Calculated properties

We ran r²SCAN on Al2CO in Pna21 and found that its bulk modulus B0 is 165 GPa. We ran PBEsol on Sn2AlNi2 in P-3m1, trigonal and found that its bulk modulus B0 is 107 GPa. When Na2Ge2O5 in Ima2 is calculated with r²SCAN, the bulk modulus B0 is 130 GPa. We ran r²SCAN on BiCuCs2 in Cmcm, orthorhombic and found that its bulk modulus B0 is 13 GPa. When Sn3Co in Cmce, orthorhombic is calculated with r²SCAN, the bulk modulus B0 is 52 GPa. When W2NiRu in I4/mmm is calculated with r²SCAN, the bulk modulus B0 is 306 GPa. When strontium oxyorthosilicate in I4/mcm, tetragonal is calculated with r²SCAN, the bulk modulus B0 is 95 GPa. We ran r2SCAN+rVV10 on ordered K2Te0.5Se0.5 in P4/mmm, tetragonal and found that its bulk modulus B0 is 17 GPa.